DFT results

When the (010) surface plane of TiGeSi [Imm2] (7.0 Å film) is calculated with DFT-PBE, the electron work function is 4.27 eV.
We ran RPBE on the (10-10) surface of C14 ScMn2 [P63/mmc] (8.4 Å film) (remark: doubtful) and found that its electron work function is 2.58 eV.
We ran DFT-PBE on the (100) surface plane of NbTi [Cmmm] (4.9 Å film) and found that its electron work function is 3.52 eV.
When a 2D form of SnTiSSe3 [Cm] (1 layer) is calculated with PBE+D3(BJ), the electron work function is 5.63 eV.
We ran DFT-PBE on the (001) surface of IrCoSi2 [P21] (13.7 Å film) and found that its electron work function is 4.65 eV.
We ran DFT-PBEsol on a (111) film of NiAg3 (about 9 Å thick, with Pt for the outermost Ag) and found that its electron work function is 5.65 eV.
We ran DFT-PBEsol on the (110) surface plane of CsCl-type CdGd (5.3 Å film) and found that its electron work function is 3.41 eV.
When the (010) surface plane of PdHfSi [Pnma] (7.7 Å film) is calculated with revPBE, the electron work function is 4.24 eV.
When the (110) surface of Au5Ag [C2/m] (8.2 Å film) is calculated with DFT-PBEsol, the electron work function is 4.93 eV.
When the (10-10) surface plane of δ′-NbN [P6_3/mmc] (7.7 Å film) is calculated with DFT-PBEsol, the electron work function is 3.67 eV. When NbN (phase not stated) is measured, the work function is 3.92 eV.
We ran DFT-PBEsol on the (100) surface of RuCuAl4 [I422] (8.9 Å film) and found that its electron work function is 4.36 eV.
We ran DFT-PBEsol on the (010) surface plane of ordered W0.5Mo0.5Ge0.5Si1.5 [Amm2] (6.9 Å film) and found that its electron work function is 4.40 eV.
We ran DFT (r2SCAN) on the (11-20) surface plane of AlB2-type VB2 [P6/mmm] (9.0 Å film) and found that its electron work function is 5.21 eV. Experiment gives VB2 (P6/mmm) a work function of 3.88 eV (probably effective work function, type uncertain, thermionic emission).
We ran DFT-PBEsol on a film with its surfaces parallel to the (010) planes of FeCo (about 8 Å thick ({110} on the underlying cubic axes), with Ru for the outermost Fe) and found that its electron work function is 5.18 eV.
When the (100) surface plane of NiPdGeSi [Pmn2_1] (7.0 Å film) is calculated with RPBE, the electron work function is 4.37 eV.
When the (110) surface plane of β-PbLi (12.4 Å film) is calculated with PBE+D3, the electron work function is 3.73 eV.